{"compound": "hexagonal FeNi7", "space_group": "P-6m2", "method": "PET-OMat-S (machine-learned potential)", "C44 [GPa]": 65.18, "Poisson's ratio (Voigt–Reuss–Hill average)": 0.301, "v_L (polycrystal) [km s⁻¹]": 5.767, "polycrystalline shear wave velocity [km s⁻¹]": 3.075, "elastic Debye temperature θ_D [K]": 461.4}